DFT results

| Crystal | Space group | System | Theory | Result |
|---|---|---|---|---|
| K2PuCl6 | C2/m | S substituting for Cl (2-fold site), 1 in 24 | DFT-HSE06 | calculated electronic gap between occupied and empty levels 2.219 eV; total magnetic moment per cell 15 μB; highest spin magnetic moment among all atomic sites 4.251 μB |
| monoclinic HgZnSSe | Cm | - | TM | calculated electronic gap between occupied and empty levels 0.000 eV |
| orthorhombic Ga₆P₂As₃Sb | Pmm2 | neutral native P interstitial (Pᵢ), 24-atom cell | mTASK | calculated electronic gap between occupied and empty levels 0.000 eV |
| orthorhombic CuAsSe₂ | Pnma | - | rVV10 | calculated electronic gap between occupied and empty levels 0.161 eV |
| tetragonal CsZn₄P₂As | P4/mmm | Al replacing Zn (Al_Zn), 1 in 16 | r2SCAN+rVV10 | calculated electronic gap between occupied and empty levels 0.000 eV |
| monoclinic In₃Ga₃As₄Sb₂ | Pm | neutral In-on-Ga antisite defect (In_Ga) (site 2 of 3), 24-atom cell | DFT-HSE06 | calculated electronic gap between occupied and empty levels 0.169 eV |
| RaPdO2 | Cmcm | neutral O vacancy, 32-atom cell | DFT-HSE06 | calculated electronic gap between occupied and empty levels 1.449 eV |
| tetragonal Cs₂TaSI₅ | I4mm | Br replacing S (Br_S), 1 in 4 | DD-RSH-CAM | calculated electronic gap between occupied and empty levels 2.029 eV; total magnetic moment per cell 1 μB; highest spin magnetic moment among all atomic sites 0.763 μB |
| orthorhombic magnesium germanium nitride | - | vanadium replacing Mg, 1 in 8 | DSH | calculated electronic gap between occupied and empty levels 2.618 eV; total magnetic moment per cell 3 μB; highest spin magnetic moment among all atomic sites 2.616 μB |
| rhombohedral InSbSnS | R3m | Ga replacing In (Ga_In), 1 in 8 | DFT-HSE06 | calculated electronic gap between occupied and empty levels 0.064 eV |
| Ga4NP2As | Pm | S substituting for N, 1 in 4 | DFT (LDA) | calculated electronic gap between occupied and empty levels 0.000 eV |
| LiCNS | Pnma | neutral C-on-S antisite, 32-atom cell | DFT-HSE06 | calculated electronic gap between occupied and empty levels 2.424 eV; total magnetic moment per cell 2 μB; highest spin magnetic moment among all atomic sites 0.670 μB |
| TiSSe | - | N replacing S (N_S) in a sheet, 1 in 12 | DFT (LDA) | calculated electronic gap between occupied and empty levels 0.000 eV |
| rhombohedral Sb₄Se₃ | R-3m | neutral vacancy on the Se sublattice (V_Se) (6-fold site), 28-atom cell | r2SCAN+D3(BJ) | calculated electronic gap between occupied and empty levels 0.000 eV |
| orthorhombic ordered NbAs₀.₃₇₅P₀.₆₂₅ | Amm2 | - | LAK | calculated electronic gap between occupied and empty levels 0.000 eV |
| orthorhombic CdHg₆SeTe₆ | Imm2 | neutral Cd-on-Te antisite defect (Cd_Te) (site 1 of 3), 28-atom cell | HSEsol | calculated electronic gap between occupied and empty levels 0.000 eV |
| orthorhombic CdSnPSb | I2₁2₁2₁ | vanadium replacing Sn, 1 in 8 | DFT-r2SCAN | calculated electronic gap between occupied and empty levels 0.000 eV |
| Li2MnBr5 | Cm | Co substituting for Mn, 1 in 4 | HSE12 | calculated electronic gap between occupied and empty levels 1.491 eV; total magnetic moment per cell 2 μB; highest spin magnetic moment among all atomic sites 4.070 μB |
| tetragonal tantalum arsenide | I4₁md | Si replacing As (Si_As), 1 in 18 | SCAN+rVV10 | calculated electronic gap between occupied and empty levels 0.000 eV |
| BaAgTeF | P4/nmm | Cd substituting for Ag, 25% Cd | DD-RSH-CAM | calculated electronic gap between occupied and empty levels 0.000 eV |
| HP-clinoenstatite magnesium metasilicate | - | C replacing O (C_O) (4-fold site), 4.17% C | DFT-PBEsol | calculated electronic gap between occupied and empty levels 1.517 eV |
| monoclinic BaIn₂As₂ | P2/m | - | rev-vdW-DF2 | calculated electronic gap between occupied and empty levels 0.040 eV |
| rhombohedral RuGaF₆ | R-3 | - | B3LYP | calculated electronic gap between occupied and empty levels 2.865 eV; highest spin magnetic moment among all atomic sites 0.740 μB |
| triclinic Sn₃Ge₆Si₁₄P | P1 | close pair | DFT-r2SCAN | calculated electronic gap between occupied and empty levels 0.080 eV |